Computed values

| Formula | Symmetry | System | Functional | Remark | Enthalpy of formation [eV atom⁻¹] | experiment |
|---|---|---|---|---|---|---|
| Ca10 Cd1 O12 Zn1 | #12 | - | r²SCAN | - | -2.92 | - |
| vanadium disulfide | #166 | - | LDA | doubtful: it includes the strain energy of another functional's geometry | -1.06 | - |
| C1 Ge1 Si2 | #160 | - | PET-MAD-S 1.6 (machine-learned potential) | - | 0.38 | - |
| Se2 Sn3 Te1 | #71 | - | r²SCAN | - | -0.34 | - |
| Hg3Cd2SeTe4 | Cm | - | r²SCAN | - | -0.36 | - |
| Al1 Ga1 N4 Sc2 | #8 | - | r²SCAN | doubtful: it includes the strain energy of another functional's geometry | -1.41 | - |
| CoSn2 | I4/mcm | - | PBE | doubtful: it includes the strain energy of another functional's geometry | 0.17 | - |
| Cd1 Hg3 S4 | #215 | - | MACE-MPA-0 (machine-learned potential) | - | -0.26 | - |
| Al5 Cu3 Ni2 | #123 | - | PBE | - | -0.38 | - |
| Mg1 O4 Sn3 | #107 | - | PBE+D3(BJ) | - | -1.57 | - |
| Al2 Ga3 In1 Sb6 | #5 | - | PBEsol | - | 0.02 | - |
| C1 N1 V2 | #123 | - | r²SCAN | doubtful: it includes the strain energy of another functional's geometry | -0.87 | - |
| InAlO3 | Imma | - | PBE | - | -2.16 | - |
| In6 S2 Se1 Te3 | - | atomically thin sheet | r2SCAN+D3(BJ) | doubtful: it includes the strain energy of another functional's geometry | -0.51 | - |
| Al1 Ru3 Ti2 | #164 | - | WC | doubtful: it includes the strain energy of another functional's geometry | -0.78 | - |
| monoclinic zirconia | - | - | PBEsol | - | -3.55 | formation enthalpy = -1100.6 kJ/mol, or -3.8023 eV/atom (baddeleyite) |